First-principles data

When the (010) facet of Ni<sub>3</sub>AgSn<sub>3</sub> (Cm) (4.1 Å slab) is calculated with PBEsol, the work function is 4.54 eV.

When the (100) surface of Hf2Ga5 (P4/mbm) (4.7 Å film) is calculated with r²SCAN, the work function is 3.89 eV.

We ran MVS on the (100) surface of Ca6Mg5Al (Immm) (8.2 Å film) and found that its work function is 3.18 eV.

We ran r²SCAN on the (100) surface of RbCuF3 (I4/mcm) (8.8 Å film) and found that its work function is 6.04 eV.

We ran PBEsol on the (110) facet of RuPtNi<sub>3</sub>Al<sub>5</sub> (P4mm) (6.3 Å slab) and found that its work function is 4.84 eV.

When the (11-20) facet of Sc<sub>4</sub>InGaN<sub>2</sub> (P-6m2) (8.0 Å slab) is calculated with HISS, the work function is 2.96 eV.

We ran vdW-DF3-opt1 on the (110) facet of Mg<sub>3</sub>Pd<sub>2</sub>In (P4/mmm) (4.4 Å slab) and found that its work function is 4.09 eV.

When the (010) facet of Pd<sub>2</sub>PtGe<sub>2</sub> (Cmc2<sub>1</sub>) (6.8 Å slab) is calculated with MS-B86bl, the work function is 4.37 eV.

We ran r²SCAN on a (100)-oriented film of SrMgPd (ca. 8 Å thick, outermost palladium exchanged for nickel) and found that its work function is 3.48 eV.

We ran HSE06 on the (010) surface of La3Pt4Ge2 (C2/m) (8.6 Å film) and found that its work function is 3.71 eV.

When the (010) facet of PtAg (Pmmn) (11.8 Å slab) is calculated with rMS-RPBEl (remark: doubtful: the cells may differ in a second way, such as a distortion that only some of them made, so their differences needn't come from the stated change), the work function is 4.89 eV.

When the (100) facet of V<sub>5</sub>W<sub>2</sub>Cr (I4/mmm) (6.3 Å slab) is calculated with HSE06, the work function is 4.98 eV.

We ran HISS on the (110) facet of Ca<sub>4</sub>YIn<sub>5</sub> (P4/mmm) (8.0 Å slab) (remark: doubtful: the cells may differ in a second way, such as a distortion that only some of them made, so their differences needn't come from the stated change) and found that its work function is 3.66 eV.

We ran HSE06 on the (001) facet of Ir<sub>5</sub>Al<sub>6</sub> (Immm) (19.0 Å slab) (remark: doubtful: the k-mesh, or the interpolation on it, may be too coarse) and found that its work function is 4.83 eV.

When the (100) facet of PtNi<sub>2</sub>Cu<sub>5</sub> (I4/mmm) (9.0 Å slab) is calculated with r²SCAN, the work function is 4.92 eV.

We ran PBEsol on a (101)-oriented film of Ca<sub>2</sub>ScPd<sub>3</sub> (thickness: approx. 10 Å, indexing: ordered cell) and found that its work function is 3.33 eV.

When the (010) facet of In<sub>2</sub>Al (Fddd) (9.7 Å slab) is calculated with HSE06, the work function is 4.01 eV.

When the (010) surface of NbPd2 (Immm) (11.7 Å film) is calculated with HSE03, the work function is 4.26 eV.

We ran PBEsol on the (110) facet of Ti<sub>5</sub>Mo<sub>3</sub> (P4/mmm) (4.5 Å slab) and found that its work function is 4.59 eV.

We ran PBEsol on the (010) facet of AgAuS<sub>2</sub> (C2/m) (7.2 Å slab) and found that its work function is 4.33 eV.

We ran HSE06 on the (100) surface of SrGaN (P4/nmm) (7.5 Å film) (remark: doubtful: this k-mesh is coarse for a metal) and found that its work function is 2.25 eV.

We ran TASK on a (11-20)-oriented film of CaPtAl<sub>2</sub> (thickness: approx. 9 Å, indexing: ordered cell) and found that its work function is 3.63 eV.

When the (110) surface of Ag3CuAl3 (I4mm) (6.3 Å film) is calculated with vdW-DF-cx, the work function is 4.30 eV.

When the (11-20) surface of Y2Ni2Se (R-3m) (7.8 Å film) is calculated with PBEsol, the work function is 3.55 eV.

We ran r²SCAN on a (0001)-oriented film of AuCu<sub>2</sub>Sn<sub>4</sub> (≈9-Å-thick layer with the outermost Sn substituted by Pb, indices in the ordered crystal's lattice basis) (remark: doubtful) and found that its work function is 3.99 eV.

When the (001) facet of BaPdIn (C2/m) (11.4 Å slab) is calculated with r²SCAN, the work function is 2.18 eV.

We ran LDA+SOC on an ultrathin sheet of TiSe<sub>2</sub> (P6<sub>3</sub>/mmc) (2 ML) (remark: doubtful) and found that its work function is 5.94 eV.

When the (11-20) facet of Ni<sub>3</sub>C (P6<sub>3</sub>22) (9.0 Å slab) is calculated with r²SCAN, the work function is 4.59 eV.

We ran LDA on the (110) facet of CoPd<sub>3</sub> (P4/mmm) (7.6 Å slab) and found that its work function is 5.30 eV.

When the (10-10) facet of MgIrGe (P-62m) (17.1 Å slab) is calculated with PBEsol, the work function is 4.16 eV.

When the (101) facet of W<sub>3</sub>RuIr<sub>2</sub> (P4/mmm) (5.4 Å slab) is calculated with vdW-DF-C09, the work function is 4.29 eV.

When the (010) facet of WMo<sub>2</sub>Si<sub>6</sub> (Fmmm) (7.8 Å slab) is calculated with SG4, the work function is 4.41 eV.